compound  space group  case  functional  remark  calculated bandgap energy [eV]
CaLaCuGa  -  (110) film, about 10 Å thick, with Mg for the outermost Ca  HISS  -  0.00
(110)-oriented tetragonal Nb$_{5}$Mo$_{4}$Al surface  P4/mmm, no. 123  film thickness 6.9 Å  DFT-PBEsol  -  0.00
(010)-oriented orthorhombic V$_{3}$W$_{3}$Cr$_{2}$ surface  Immm, no. 71  film thickness 4.3 Å  DFT-HSE06  -  0.00
CaLaAgTe3  P21/m  (010) surface, 4.3 Å film  DFT-HSE06  -  2.46
(100)-oriented tetragonal Mg$_{2}$IrSi$_{2}$ surface  P4/mbm, no. 127  film thickness 6.2 Å  DFT-r2SCAN  -  0.00
monoclinic NbWS$_{3}$Se  Pm, no. 6  free-standing 2D crystal, 2 ML  HSE06+D3(BJ)  -  0.00
rhombohedral Zr$_{3}$Te$_{2}$Se  R32, no. 155  -  DFT-HSE06  -  0.00
BaGa$_{3}$Al  -  (100)-oriented film, ~11 Å thick, outermost Al replaced by Mg  DFT-HSE06  -  0.00
tetragonal Nb$_{4}$NiP  P4/mcc, no. 124  -  HISS  -  0.00
monoclinic V$_{2}$Pt$_{3}$Se$_{5}$Te$_{5}$  Cm, no. 8  free-standing 2D crystal, 1-layer-thick film  HSE06+D3(BJ)  -  0.00
rhombohedral ScSbO$_{3}$  R3m, no. 160  -  DFT-HSE06  -  4.72
orthorhombic NbRhPt$_{3}$  Cmcm, no. 63  -  DFT-HSE06  -  0.00
CsRbPtC2  P3m1  -  GW (G0W0 from r2SCAN)  -  1.94
MgCd4S3Se2  Cm  -  PBEsol+D3(BJ)  -  0.86
WRu3Al2  -  (110) film, about 8 Å thick ({110} on the underlying cubic axes), with Cu for the outermost Al  DFT-HSE06  -  0.00
V5Se4  I4/m  -  r2SCAN+SOC  -  0.00
InPS3  Immm  -  revTPSS  -  1.70
rhombohedral ZrSeHI  R3m, no. 160  free-standing 2D crystal, 1-layer-thick film  HSE06+D3(BJ)  -  2.58
tetragonal FeCuO  P4/nmm, no. 129  -  DFT-HSE06  not the ground state  0.00
(100)-oriented monoclinic SrZn$_{2}$Sn$_{2}$ surface  P2$_{1}$/m, no. 11  film thickness 9.4 Å  DFT-r2SCAN  -  0.00
(110)-oriented tetragonal Mg$_{3}$Ir$_{2}$Ag surface  P4/mmm, no. 123  film thickness 4.5 Å  optB88-vdW  -  0.00
(001)-oriented tetragonal LaRh$_{4}$Sn$_{6}$ surface  I$\bar{4}$2m, no. 121  film thickness 9.6 Å  DFT-HSE06  -  0.00
MgYAl  P63/mmc  (10-10) surface, 13.1 Å film  HSEsol  -  0.00
monoclinic VSn$_{2}$S$_{2}$Se$_{4}$  Cm, no. 8  -  HSE06+D3(BJ)  -  0.00